At the DFT (PBEsol) level, C substituting for N (next to 3 Al and 1 In) in Sc2InAl3N6 in P31m (1 in 18) shows a net spin moment of the cell of 0.999 μB and a largest spin moment on one atom of 0.247 μB.

In experiments on Si3N4 (amorphous), the electron affinity is 2 eV. According to vdW-DF-cx, β-Si3N4(0001) surface (4.4 Å slab) has an electron affinity of 4.65 eV.

At the DFT (PBEsol) level, InAlN2(110) surface in I-42d (6.6 Å slab) shows a mean distance to the nearest neighbour of 1.902 Å, a distance between the film's outermost nuclei of 5.329 Å and a shortest distance between two atoms of 1.799 Å.

At the DFT (LDA) level, a S_Mo× center in WMo2VS8 in Imm2 (24-atom supercell, elemental reference states) (remark: doubtful: it includes the strain energy of another functional's geometry) shows a formation energy of 6.16 eV.